RbSc15O4 (rubidium scandium oxide) in P-6m2 was studied in a learned potential, on slabs that it relaxed and DFT didn't, where its fractional contribution of the dominant facet family to the Wulff surface area, using MLFF-relaxed rather than DFT-relaxed slabs equals 79 %, its elongation of the Wulff construction from slabs optimized with a machine learning interatomic potential but not with DFT equals 1 and its Wulff shape sphericity (MLIP-relaxed slabs, no DFT relaxation) equals 0.53.
Within a learned potential, on slabs that it relaxed and DFT didn't, Hf3KN2O2 in R-3m is found to have a fractional contribution of the dominant facet family to the Wulff surface area, using MLFF-relaxed rather than DFT-relaxed slabs of 59 %, an elongation of the Wulff construction from slabs optimized with a machine learning interatomic potential but not with DFT of 1 and a Wulff shape sphericity (MLIP-relaxed slabs, no DFT relaxation) of 0.71.